{"formula": "hexagonal carborundum (SiC)", "sg": "P63mc", "case": "scandium substituting for silicon at a double Shockley-type stacking fault on (0001), (6,2) in Zhdanov notation,, polytype 4H, Zhdanov numbers along the outward normal of the Si face, net charge -1", "xc": "r2SCAN (VASP)", "Bader charge on Sc at the site closest to the fault plane [e]": 1.7, "closest scandium–carbon contact at the position nearest the plane of the fault [Å]": 2.102, "off-site shift Δr(Sc) at the site closest to the fault [Å]": 0.01, "Bader charge of Sc far from the fault [e]": 1.7, "shortest nearest-neighbour distance d(Sc–C) at a site remote from the fault [Å]": 2.107, "Sc off-site displacement (far from the fault plane) [Å]": 0.07}
{"formula": "cubic scandium(III) oxide", "sg": "Ia-3", "case": "hydrogen in an interstitial position, charge -1, atom: Sc with 6 O at 2.07 to 2.26 Å and 1 H at 2.10 Å, 2.1 Å from the defect", "xc": "r2SCAN", "Sc Bader charge q (ground state) [e]": 2.06, "change in Sc Bader charge relative to the perfect crystal [e]": -0.01}
{"formula": "CdTe", "sg": "F-43m", "case": "Sc on Cd's site at the coherent twin boundary on (111), a rotation twin, charge +1", "xc": "r2SCAN", "Bader charge on Sc at the site closest to the fault plane [e]": 1.69, "d_min(Sc–X) at the site nearest the fault plane, X = any neighboring atom [Å]": 2.805, "Bader charge of Sc far from the fault [e]": 1.69, "d_NN(Sc) far from the fault [Å]": 2.809}
{"formula": "cubic metallic rhodium (Rh)", "sg": "Fm-3m", "case": "substitutional Sc on the Rh site at the (111) intrinsic stacking fault", "xc": "r2SCAN", "Bader charge on Sc at the site closest to the fault plane [e]": 1.56, "d_min(Sc–X) at the site nearest the fault plane, X = any neighboring atom [Å]": 2.698, "Bader charge of Sc far from the fault [e]": 1.57, "d_NN(Sc) far from the fault [Å]": 2.702, "ΔV_rel at a site remote from the fault plane [Å³]": 4.0}
{"formula": "hexagonal ruthenium metal (Ru)", "sg": "P63/mmc", "case": "Sc_Ru at the unstable stacking fault along the 1/3[-12-10] slip path on (10-10)", "xc": "r2SCAN", "Bader charge on Sc at the site closest to the fault plane [e]": 1.53, "d_min(Sc–X) at the site nearest the fault plane, X = any neighboring atom [Å]": 2.546, "Bader charge of Sc far from the fault [e]": 1.49, "d_NN(Sc) far from the fault [Å]": 2.699, "ΔV_rel at a site remote from the fault plane [Å³]": 5.0}
{"formula": "cubic AlIr", "sg": "Pm-3m", "case": "Sc_Ir at the (110) APB, displacement vector 1/2[1-11], after lateral displacement from the ideal structure", "xc": "r2SCAN", "Bader charge on Sc at the site closest to the fault plane [e]": 1.48, "d_min(Sc–X) at the site nearest the fault plane, X = any neighboring atom [Å]": 2.717, "Bader charge of Sc far from the fault [e]": 1.42, "d_NN(Sc) far from the fault [Å]": 2.698, "ΔV_rel at a site remote from the fault plane [Å³]": 8.1}
{"formula": "hexagonal aluminium nitride (AlN)", "sg": "P63mc", "case": "(10-10) cleavage with Sc replacing Al atoms at the fracture plane, hexagonal wurtzite, scandium at 1.62 atoms per nm² or 1 per 4 primitive cells in the plane, uncharged cell, split between atomic planes 1.79 Å apart exposing Al and N on both surfaces, Sc on the relaxed free surface after separation", "xc": "r2SCAN", "net Bader charge of scandium [e]": 1.86, "shortest scandium-nitrogen distance [Å]": 1.93, "height h_Sc above the highest host surface atom [Å]": 0.28}
{"formula": "one Sc atom on a substrate-free 1H-WS2 single layer with an isolated S vacancy in the upper atomic plane of S", "case": "adsorbed from below", "xc": "r2SCAN+rVV10", "Sc Bader charge [e]": 1.43, "Sc magnetic moment (Hirshfeld) [Bohr magnetons]": 0.83, "total magnetization [Bohr magnetons]": 1, "r_min(Sc–S) [Å]": 2.41, "r_min(Sc–W) [Å]": 3.17}
{"formula": "Sc atom dissolved interstitially in amorphous SiO2", "case": "+1 charge state, average over supercells", "xc": "r2SCAN", "remark": "a learned potential made the glass", "QTAIM charge of Sc at the start of migration [e]": 2.06, "net magnetic moment (spin) before the hop [Bohr magnetons]": 0, "distance from Sc to its nearest atom at the start of migration [Å]": 1.88, "strain energy of the glass in the initial state of migration [eV]": 8.88}